C$_{7}$H$_{12}$AlBCl$_{6}$N$_{2}$ (space group P2$_{1}$)
functional: r2SCAN+rVV10 shifted to the HSE06 gap
E$_{onset}$ (direct absorption, α = 1/μm): 3.90 eV
calculated absorption onset energy minus bandgap: 0.01 eV
E$_{onset}$ (direct absorption, α = 10/μm): 3.90 eV
direct absorption coefficient at 589 nm: 0.00 per μm
ideal solar conversion efficiency of a 0.5 micron thick PV cell without phonon-assisted absorption: 0.1 %

Tl5PaS6 (space group C2/m)
functional: r2SCAN+rVV10
thallium 6s occupation number per atom: 1.7
DOS-weighted average of E − E$_{F}$ over occupied Tl 6s states: -4.57 eV
thallium 6p occupation number per atom: 1.0
protactinium 6d occupation number per atom: 2.7
protactinium 5f occupation number per atom: 1.6
DOS-weighted average of E − E$_{F}$ over occupied Pa 5f states: -1.69 eV